Computed values

monoclinic Cs₂RbPaO₄ (space group P2/m) / DFT (r2SCAN) / nearest-neighbour Pa–O distance: 2.03 Å / nearest-neighbour Rb–O distance: 2.81 Å / nearest-neighbour Cs–O distance: 2.95 Å
tetragonal Sr₈AsP₅ (space group I4̄) / r2SCAN+rVV10 / average Bader volume of Sr: 19.9 Å^3 / average Bader volume of As: 40.9 Å^3 / average Bader volume of P: 39.1 Å^3